Formula & Space group & Method & Result \\
\hline
triclinic ordered V$_2$Al$_{2.5}$Ga$_{0.5}$ & P$\bar{1}$, #2 & r²SCAN & formation energy -0.27 eV per atom \\
rhombohedral NaMnCl$_3$ & R$\bar{3}$, #148 & PBEsol & largest spin moment on one atom 4.446 μB \\